Task: estimate the N12 result for a neutral Cu vacancy in CuInHf2O6 (R3) (70-atom cell, from the pure elements) (remark: doubtful: it includes the strain energy of another functional's geometry).
Answer: formation energy -0.23 eV

Q: What does r²SCAN give for a neutral Ru_i center in Nb8RuAl3C4 (No. 44) (32-atom cell, chemical potentials of the pure elements)?
A: The formation energy is 0.28 eV.

Task: estimate the MS0 result for a neutral As_P center in In4PAsSb2 (No. 115) (32-atom cell, chemical potentials of the pure elements) (remark: doubtful: it includes the strain energy of another functional's geometry).
Answer: formation energy -0.18 eV

Q: What does PET-OMat-S (machine-learned potential) give for a neutral V_Cu center (site 2 of 3) in Cu4Te2S (No. 11) (28-atom cell, chemical potentials of the pure elements)?
A: The formation energy is 0.50 eV.

Q: What does PBEsol give for a neutral V_Cu center in Pt4PdCu4 (No. 139) (27-atom cell, chemical potentials of the pure elements)?
A: The formation energy is 1.51 eV.

Task: estimate the LDA result for a neutral V_Mg center (next to 8 Au and 6 Mg) in Mg5Au6Ga (No. 12) (24-atom cell, chemical potentials of the pure elements) (remark: doubtful).
Answer: formation energy 2.16 eV

Q: What does r2SCAN+rVV10 give for a neutral V_Zr center (next to 12 Co and 4 Zr) in Zr3Co8Zn (No. 8) (36-atom cell, chemical potentials of the pure elements) (remark: doubtful: it includes the strain energy of another functional's geometry)?
A: The formation energy is 2.30 eV.

Q: What does MACE-MPA-0 (machine-learned potential) give for a neutral S interstitial in HgIn2S4 (I41/amd) (28-atom cell, from the pure elements)?
A: The formation energy is 1.23 eV.

Task: estimate the optPBE-vdW result for a neutral H_i center in Ti3NTe (No. 63) (30-atom cell, chemical potentials of the pure elements) (remark: doubtful: it includes the strain energy of another functional's geometry).
Answer: formation energy -0.29 eV

Task: estimate the HSE06 result for a neutral V_Au center in RbAu3Si (No. 146) (35-atom cell, chemical potentials of the pure elements) (remark: doubtful: it includes the strain energy of another functional's geometry).
Answer: formation energy 0.28 eV

Q: What does PET-OMat-S (machine-learned potential) give for a neutral v_Hf center (next to 12 Fe, 1 Hf and 3 V) in Hf3VFe8 (No. 160) (36-atom cell, chemical potentials of the pure elements)?
A: The formation energy is 3.21 eV.

Q: What does PET-OMat-S (machine-learned potential) give for a neutral Au vacancy in AuCu2SiS4 (I-42m) (32-atom cell, from the pure elements)?
A: The formation energy is 0.19 eV.

Q: What does PBEsol give for a neutral V_F center (12-fold site) in Ba2CuF6 (No. 64) (36-atom cell, chemical potentials of the pure elements)?
A: The formation energy is 3.42 eV.

Q: What does PET-OMat-S (machine-learned potential) give for a neutral V_Li center in LiCa2NTe (No. 123) (30-atom cell, chemical potentials of the pure elements)?
A: The formation energy is 1.88 eV.

Task: estimate the PBEsol result for a neutral Pd_Au center in PtPd3Au2 (No. 123) (24-atom cell, chemical potentials of the pure elements).
Answer: formation energy 0.11 eV

Task: estimate the PBEsol result for a neutral v_V center in VNbCSn (No. 187) (32-atom cell, chemical potentials of the pure elements).
Answer: formation energy 2.62 eV

Task: estimate the HSE06 result for a neutral Sr vacancy in Sr2RhCoSi2 (P-4m2) (24-atom cell, from the pure elements) (remark: doubtful: it includes the strain energy of another functional's geometry).
Answer: formation energy 2.55 eV

Task: estimate the PBEsol result for a neutral V_Pd center in RaPdO2 (No. 63) (32-atom cell, chemical potentials of the pure elements).
Answer: formation energy 0.79 eV

Q: What does revTPSS give for a neutral V_Ta center in Ta2Ru3 (No. 139) (supercell of 25 atoms, under ruthenium-rich conditions) (remark: doubtful: it includes the strain energy of another functional's geometry)?
A: The formation energy is 3.01 eV.

Q: What does PET-MAD-S 1.6 (machine-learned potential) give for a neutral N_i center in Sc6Ga2O (No. 225) (36-atom cell, chemical potentials of the pure elements)?
A: The formation energy is -5.37 eV.

Q: What does PBEsol give for a neutral V_Co center (next to 1 Al, 2 Co and 9 Cu) in Co4Cu7Al (No. 8) (36-atom cell, chemical potentials of the pure elements)?
A: The formation energy is 0.96 eV.

Task: estimate the r²SCAN result for a neutral La_Pd center in La3Pd (No. 63) (supercell of 24 atoms, under palladium-rich conditions).
Answer: formation energy 2.64 eV

Q: What does r2SCAN+SOC give for a neutral V_P center (next to 1 P and 4 Re) in Re3P4 (No. 2) (supercell of 35 atoms, under rhenium-rich conditions) (remark: doubtful: it includes the strain energy of another functional's geometry)?
A: The formation energy is 2.65 eV.

Task: estimate the r2SCAN+SOC result for a neutral V_Ga center in La3GaO (No. 123) (25-atom cell, chemical potentials of the pure elements) (remark: doubtful: it includes the strain energy of another functional's geometry).
Answer: formation energy 1.19 eV